{"compound": "Mn2AlSb", "space_group": "P21, monoclinic", "system": "+2% [001] uniaxial strain", "method": "PBEsol", "electronic density of states near the Fermi level (within about 0.2 eV) [states/eV per atom]": 0.546, "spin polarization near the Fermi level [%]": -35.18, "maximum atom-resolved spin moment [μB]": 2.475}
{"compound": "Cu3Ga3Se2STe3", "system": "sheet", "method": "PBE", "electronic density of states near the Fermi level (within about 0.2 eV) [states/eV per atom]": 0.379}
{"compound": "TiBiSc2O6", "space_group": "R32, rhombohedral", "method": "AM05", "remark": "doubtful", "electronic density of states near the Fermi level (within about 0.2 eV) [states/eV per atom]": 0.400}
{"compound": "CoAgAl2", "space_group": "P4mm, tetragonal", "method": "LDA", "electronic density of states near the Fermi level (within about 0.2 eV) [states/eV per atom]": 0.557, "mean Fermi velocity ⟨vF⟩ [10⁵ m/s]": 3.748, "spin polarization near the Fermi level [%]": -22.18, "maximum atom-resolved spin moment [μB]": 0.592}
{"compound": "CuFeSe2", "space_group": "P3m1, trigonal", "system": "-1.5% biaxial strain parallel to (0001)", "method": "PBEsol", "electronic density of states near the Fermi level (within about 0.2 eV) [states/eV per atom]": 1.002, "mean Fermi velocity ⟨vF⟩ [10⁵ m/s]": 2.139, "spin polarization near the Fermi level [%]": -32.60, "maximum atom-resolved spin moment [μB]": 2.974}
{"compound": "Sr2MgReO6", "space_group": "Fm-3m, cubic", "system": "under +6.75% shear between [001] and [110]", "method": "PBEsol", "electronic density of states near the Fermi level (within about 0.2 eV) [states/eV per atom]": 0.368, "spin polarization near the Fermi level [%]": 68.52, "maximum atom-resolved spin moment [μB]": 0.706}
{"compound": "ordered NiSi0.75Ge0.25", "space_group": "Pm, monoclinic", "system": "+3% [100] uniaxial strain", "method": "PBE", "remark": "doubtful: the k-mesh, or the interpolation on it, may be too coarse", "electronic density of states near the Fermi level (within about 0.2 eV) [states/eV per atom]": 0.294}
{"compound": "ZrNbO4", "space_group": "P4/mmm, tetragonal", "system": "+2.4% [001] uniaxial strain", "method": "r2SCAN", "electronic density of states near the Fermi level (within about 0.2 eV) [states/eV per atom]": 0.767, "elastic strain energy [meV per atom]": 8.333, "axial stress under uniaxial loading (tensile positive) [GPa]": 10.79}